rev-vdW-DF2 predicts that an ordered monolayer of the thiol C8H18S (R-SH → RS* + ½ H2, R = octyl) on (100) face of bare copper (5.26 molecules per nm², 2 per cell) (remark: not checked against measurements; without the metal adatoms that real thiolates bind) has a monolayer formation energy per molecule from the uncoated substrate and the vapor (negative values favorable) of -1.98 eV and a reaction energy per unit area relative to the uncoated surface and gas-phase molecules (negative = favorable) of -10.4 eV/nm². BEEF-vdW on rev-vdW-DF2 geometries predicts that an ordered monolayer of the carboxylic acid C13H23F3O2 (R-COOH → RCOO* + ½ H2, R = 12,12,12-trifluorododecyl) on (110) face of bare molybdenum (3.58 molecules per nm², 1 per cell) (remark: not checked against measurements; a carboxylate has bent over, and binds through its carbon too) has a monolayer formation energy per molecule from the uncoated substrate and the vapor (negative values favorable) of -2.67 eV.